Calculated properties

Ca4SOF4 [#12] | MS1 | calculated direct band gap: 4.921 eV